DFT results

Calculations on a free-standing (111)-cut slab of CaF₂-type CeO₂ (Fm-3m) containing 6 cation planes (1×2 cell, bare, doped with 1 Hf for Ce per 102 Å² cell, dopants in the outermost cation layer) with LDA on r2SCAN+rVV10 geometries (remark: the same calculation in r2SCAN+rVV10 missed its lab check) yield a segregation energy from the film's middle (negative if favorable) of 0.187 eV per Hf.